DFT results

## SiH3Cl(ads) → SiH3(ads) + Cl(ads) on NbSi2(10-12) (Si termination, Si precoverage 13.7 nm⁻²), 1.53 nm² surface supercell
rev-vdW-DF2 results
remark: this method missed its lab check on clean surfaces' barriers; the surface itself rearranges; the layer has a lower arrangement that the search missed
reverse barrier height, E_b,rev, from products at infinite separation on the surface: 1.55 eV

## reaction SiH4* + Cl* → SiH3* + HCl* on Ir(111) precovered with 7.8 Cl per nm², 1.03 nm² surface supercell
optB88-vdW//rev-vdW-DF2 results
remark: the same calculation in rev-vdW-DF2 missed its lab check on clean surfaces' barriers; a bond is so stretched that an adsorbate may be little more than its pieces; the layer rearranges into a higher form than its reference, and a lower one may exist; an adsorbed state may be short-lived; the search may have missed a lower arrangement of the layer; only an estimate, as no saddle converged; the top lies below the separated reactants or products
reverse barrier height, E_b,rev, from products at infinite separation on the surface: 0.78 eV

## H2_ads → 2 H_ads on Mo(321) (C6H6 precoverage = 1.8 nm⁻²), 1.67 nm² surface supercell
rev-vdW-DF2 results
remark: this method missed its lab check on clean surfaces' barriers
reverse barrier height, E_b,rev, from products at infinite separation on the surface: 1.16 eV
transition-state energy referenced to the vapor-phase reactant: -0.31 eV

## elementary step SiHCl3* → SiHCl2* + Cl* on δ-phase Ni2Si(100) in the b < a < c axis setting (Ni termination) with Si pre-adsorbed at 13.4 per nm², 1.05 nm² surface supercell
rev-vdW-DF2 results
remark: this method missed its lab check on clean surfaces' barriers; the surface itself rearranges
reverse barrier height, E_b,rev, from products at infinite separation on the surface: 1.89 eV